DFT results

ZrGe [Pnma], Hf substituting for Zr, 1 in 16; r2SCAN+SOC (remark: doubtful: it includes the strain energy of another functional's geometry); substitution energy E_sub: 0.4 eV
Heusler InAu2Hf, substitutional Zn on the In site (ZnIn), on 1 of 8 sublattice sites; DFT-r2SCAN (remark: doubtful); substitution energy E_sub: -0.3 eV
Ba-Bi compound BaBi3 [Pm-3m], substitutional Si on the Bi site (SiBi), on 1 of 24 sublattice sites; r2SCAN+SOC (remark: doubtful: the cell's symmetry or starting geometry may have kept it from a lower structure); substitution energy E_sub: 1.6 eV
CsCl-type RuSi [Pm-3m], substitutional Ag on the Ru site (AgRu), on 1 of 16 sublattice sites; DFT-r2SCAN; substitution energy E_sub: 4.2 eV
Ti2HfSiC4 [P3m1], substitutional In on the Ti site (InTi) (site 1 of 2), on 1 of 8 sublattice sites; DFT-r2SCAN; substitution energy E_sub: 3.9 eV
AlScO3 perovskite, substitutional S on the O site (SO) (site 2 of 2), on 1 of 24 sublattice sites; r2SCAN+D3(BJ) (remark: doubtful: the cell isn't fully relaxed); substitution energy E_sub: 5.7 eV
Y-In compound Y3In4 [R-3], substitutional Zn on the In site (ZnIn) (8-fold site), on 1 of 16 sublattice sites; DFT-r2SCAN; substitution energy E_sub: 0.3 eV
V4In2CN [P-3m1], P substituting for C, 1 in 4; DFT-r2SCAN; substitution energy E_sub: 1.1 eV
SrAuSbSe3 [P21/m], La substituting for Sr, 1 in 4; r2SCAN+SOC (remark: doubtful: it includes the strain energy of another functional's geometry); substitution energy E_sub: -0.5 eV
Ag8As (silver arsenide) [I4/mmm], substitutional Li on the Ag site (LiAg) (next to 11 Ag and 1 As), on 1 of 24 sublattice sites; DFT-HSE06 (remark: doubtful: it includes the strain energy of another functional's geometry); substitution energy E_sub: -0.6 eV
Hf3Ta4NbC8 (hafnium tantalum niobium carbide) [P2/m], substitutional P on the C site (PC) (next to 3 Hf, 1 Nb and 2 Ta), on 1 of 16 sublattice sites; PET-OMat-S (machine-learned potential); substitution energy E_sub: 1.6 eV
CuAl2-type NiTa2, substitutional In on the Ta site (InTa), on 1 of 16 sublattice sites; optPBE-vdW (remark: doubtful: it includes the strain energy of another functional's geometry); substitution energy E_sub: 0.9 eV
La-Cu-Ga compound LaCu4Ga [F-43m], substitutional Au on the Cu site (AuCu), on 1 of 16 sublattice sites; DFT-HSE06; substitution energy E_sub: -0.5 eV
MoK2O3S [P-1], substitutional Se on the S site (SeS), on 1 of 4 sublattice sites; OFR2 (remark: doubtful: it includes the strain energy of another functional's geometry); substitution energy E_sub: 0.4 eV
HfRh6Ge3P [P-6m2], As substituting for Ge, 1 in 9; optB88-vdW (remark: doubtful: it includes the strain energy of another functional's geometry); substitution energy E_sub: 0.2 eV
Pb5SnTe6 (lead tin telluride) [P-3m1], substitutional Bi on the Pb site (BiPb) (site 1 of 3), on 1 of 15 sublattice sites; DFT-r2SCAN (remark: doubtful); substitution energy E_sub: 1.2 eV